Computed values

NbNi9Ga2 (P4/mmm) by r2SCAN meta-GGA → interband ε2 at 0.5 eV 35, interband ε2 at 0.75 eV 52, interband ε2 at 1 eV 62, interband ε2 at 1.25 eV 69, interband ε2 at 1.5 eV 60, interband ε2 at 2 eV 27
Ba2ScBi2 (Ibam, #72) by r²SCAN+rVV10 → Bi 6p PDOS per atom integrated over occupied states 4.6, centre of gravity of the occupied Bi 6p states with respect to the Fermi energy -2.39 eV
C12H19NO3 (P1, #1) by r²SCAN+rVV10 → N 2p PDOS per atom integrated over occupied states 3.5, occupied N 2p band center relative to the valence band maximum -6.47 eV
BaSnF6 (Fm-3m) by r²SCAN shifted to the HSE06 gap → refractive index in the long-wavelength limit 1.34, ε∞ 1.79, index of refraction at 589 nm 1.34, Vd 86, E_onset (direct absorption, α = 1/μm) 8.74 eV, calculated blueshift of the absorption onset from the bandgap 0.58 eV
Fe7Pt (Im-3m, #229) by r2SCAN meta-GGA → net magnetic moment μ 2.5 μ_B/atom
CaLa2ScSe4 (P2/m, #10) by r²SCAN+rVV10 → shortest Sc–Se distance 2.79 Å, shortest Ca–Se distance 2.88 Å, shortest La–Se distance 3.00 Å
Y5Rh2 (C2/c) by r2SCAN meta-GGA → DOS at the Fermi level 1.09 per eV per atom
K2MgV3F12 (C2/m) by HSE06 hybrid DFT → calculated band gap 0.0 eV